Compound & Space group & Theory & AFQMC cohesive energy density [eV/Å³] \\
\hline
orthorhombic Li$_{5}$InO$_{4}$ & Pmmn, No. 59 & derived from r2SCAN and from AFQMC on cohesion (with the RPA's size correction) & 0.388 \\
rhombohedral MgSi(BO$_{3}$)$_{2}$ & R$\bar{3}$, No. 148 & derived from r2SCAN and from AFQMC on cohesion (with the RPA's size correction) & 0.773 \\